DFT results

Na$_8$Tl$_2$Cl$_3$F$_5$Br$_2$ in Pm, monoclinic | PBEsol | average distance from Cl to its 6 nearest neighbors 2.904 Å | average distance from F to its 6 nearest neighbors 2.544 Å
Y$_2$AlSi$_2$ in C2/m, monoclinic, neutral silicon vacancy (V$_{\mathrm{Si}}$), 35-atom supercell | r²SCAN | mean outward NN displacement Δr around the defect 0.005 Å | greatest distance moved by any host atom 0.043 Å